Simulation summary

Crystal	Space group	System	Theory	Na off-centering distance d_off [Å]
wurtzite GaN	P63mc	Na on Ga's site, charge -2	r²SCAN	0.02
baddeleyite-type HfO2	-	substitutional Na impurity at the Hf site (Na_{Hf}), q = -3	r²SCAN	0.06